We ran rev-vdW-DF2 on r2SCAN+rVV10 geometries on the reaction Si-C + H2O → Si-OH + H-C of one molecule with one Si-C bond in hydrogenated amorphous silicon carbide (a-SiC:H, 42 at.% H, Si₄₀C₄₄H₆₀ cell) (at one 1.86 Å bond picked as typical, with the attacked Si bonded to 1 H and 3 C, and the leaving C to 4 Si at angles of 95°, 104° and 109° to the bond) (remark: not checked against measurements; the glass is a bond-switching model) and found that its energy of the molecule beside the bond before it reacts (relative to the free gas and the empty glass) is -0.16 eV.